Computed values

Within HSE06 on r2SCAN geometries, an Li atom inserted into amorphous Nb2O5 (charge state +1, EF at midgap, averaged over the lowest-energy site of each cell) (remark: not checked against measurements; a learned potential made the glass) is found to have a solution energy relative to a free Li atom of -5.39 eV. interstitial K in a-Si:H with 10 at.% H (charge state +1, EF at midgap, averaged over the lowest-energy site of each cell) was studied in r2SCAN+rVV10 on r2SCAN geometries (remark: not checked against measurements; a learned potential made the glass; the glass settled further in some cells), where its E_sol (ref. bulk K) equals -1.60 eV and its solution energy relative to a free K atom equals -2.51 eV. One Cl2 molecule in C96H54 model of a-C:H at 36 at% H (lowest-energy interstitial site of one cell, centre 1.62 Å from the nearest pristine host atom, shortest contact with the host Cl···H 2.01 Å) was studied in r2SCAN on r2SCAN+rVV10 geometries (remark: not checked against measurements; the glass is a bond-switching model; for the intact gas, which may also react with the glass), where its insertion energy (from the gas phase, negative when bound) equals 2.14 eV. An Al atom occupying a N lattice site (Al_N) in titanium nitride (TiN) (Fm-3m) (chemical potentials bounded by the elemental phases or spontaneous vacancy formation, competing compounds not considered) was studied in optB86b-vdW on r2SCAN geometries (remark: not checked against measurements), where its dissolution energy of Al from bulk Al (Ti-rich) equals 5.81 eV and its dissolution energy of Al from bulk Al (N-rich) equals 8.32 eV. One H2 molecule in normal-density amorphous SiO2 generated by bond switching (lowest-energy interstitial site of one cell, centre 2.99 Å from the nearest pristine host atom, shortest contact with the host H···O 2.64 Å) was studied in rev-vdW-DF2 on r2SCAN+rVV10 geometries (remark: not checked against measurements; the glass is a bond-switching model), where its insertion energy (from the gas phase, negative when bound) equals -0.12 eV. W on Al's site in RuAl (Pm-3m) was studied in optB86b-vdW on r2SCAN geometries (remark: not checked against measurements), where its W impurity formation energy, referenced to bulk W and bulk Al equals 0.35 eV. A Si atom occupying a N lattice site (Si_N) in tantalum nitride (TaN) (P-6m2) (chemical potentials bounded by the elemental phases or spontaneous vacancy formation, competing compounds not considered) was studied in PBEsol on r2SCAN geometries (remark: not checked against measurements; may not be converged with the cell's size), where its dissolution energy of Si from bulk Si (Ta-rich) equals 3.38 eV and its dissolution energy of Si from bulk Si (N-rich) equals 6.05 eV. One triplet O2 molecule in Si40C44H60 model of a-SiC:H at 42 at% H (lowest-energy interstitial site of one cell, centre 2.45 Å from the nearest pristine host atom, shortest contact with the host O···H 2.41 Å) was studied in PBE0-D3(BJ) on r2SCAN+rVV10 geometries (remark: not checked against measurements; the glass is a bond-switching model; the search can miss sites where the gas takes an electron or reacts), where its insertion energy (from the gas phase, negative when bound) equals -0.16 eV. An Ag interstitial defect (Ag_i) in tantalum disilicide (TaSi2) (P6_222) was studied in r²SCAN (remark: not checked against measurements), where its dissolution energy of Ag, referenced to bulk Ag equals 5.64 eV. an Ru atom inserted into amorphous Zn2SiO4 (charge state +1, EF at midgap, averaged over the lowest-energy site of each cell) was studied in r2SCAN+rVV10 on r2SCAN geometries (remark: not checked against measurements; a learned potential made the glass), where its E_sol (ref. bulk Ru) equals 2.10 eV and its solution energy relative to a free Ru atom equals -4.57 eV. One HF molecule in Si4O5N2 in non-crystalline form (lowest-energy interstitial site of one cell, centre 2.57 Å from the nearest pristine host atom, shortest contact with the host H···O 1.63 Å) was studied in rev-vdW-DF2 on r2SCAN+rVV10 geometries (remark: not checked against measurements; a learned potential made the glass; for the intact gas, which may also react with the glass), where its insertion energy (from the gas phase, negative when bound) equals -0.50 eV. Within r2SCAN+rVV10 on rescaled r2SCAN geometries, a Cl interstitial defect (Cl_i) in ruthenium monosilicide (RuSi) (Pm-3m) (most stable position, Cl coordination: 2 Si + 4 Ru, Cl source: Cl2(g)) (remark: not checked against measurements; the small cell strains the interstitial, raising its energy) is found to have a solution energy without ZPE correction of 8.80 eV and a solution energy including r2SCAN zero-point energy of 8.84 eV.